Simulation summary

compound; method; Ta-C distance in the transition state (breaking bond) [Å]; magnitude of the transition state's imaginary frequency (rigid slab) [cm-1]; net Bader charge on the adsorbate in the transition state [e]; zero-point correction to the forward barrier [eV]
reaction TaCp(CO)4* → TaCp(CO)3* + CO* on Al-terminated Al3Ta(110); rev-vdW-DF2; 3.09; 33; -3.06; 0.00